Simulation summary

HSE06//r²SCAN+rVV10 predicts that the reaction 1/2 I2(g) → I(surface) on initially bare Si(100), with buckled dimers (p(2×2)), after adsorbing 5.1 I per nm² (1.18 nm² cell) (remark: r2SCAN+rVV10 missed its lab check on metals) has an average reaction energy from zero to this coverage of -1.76 eV and a mean energy change of the reaction on going from 3.4 nm⁻² to this coverage of -1.63 eV.